First-principles data

Ag1 Fe1 Sc4 in C2/c was studied in r2SCAN, where its atomic volume equals 21.0 Å3/atom.
Within r2SCAN, At1 O6 Ra1 Sc1 in P312 is found to have an atomic volume of 17.3 Å3/atom.